Simulation summary

Sr<sub>2</sub>NI (#166) | HSE06 | E<sub>form</sub>: -1.1 eV atom⁻¹
CaCdHf2O6 (Pmn21) | r2SCAN | E<sub>form</sub>: -3.2 eV atom⁻¹
BaRuGe<sub>4</sub> (#140) | r2SCAN | E<sub>form</sub>: -0.3 eV atom⁻¹
Ac2TiMoO6 (P21/c) | r2SCAN+U | E<sub>form</sub>: -3.3 eV atom⁻¹
EuThF<sub>6</sub> (#187) | r2SCAN | E<sub>form</sub>: -4.3 eV atom⁻¹
NaCuFe<sub>2</sub>S<sub>4</sub> (#7) | r2SCAN | E<sub>form</sub>: -0.7 eV atom⁻¹
TlBa<sub>2</sub>O<sub>3</sub>Br (#194) | r2SCAN | E<sub>form</sub>: -2.1 eV atom⁻¹
Si<sub>2</sub>NCl<sub>7</sub> (#1) | r2SCAN+D4 | E<sub>form</sub>: -1.2 eV atom⁻¹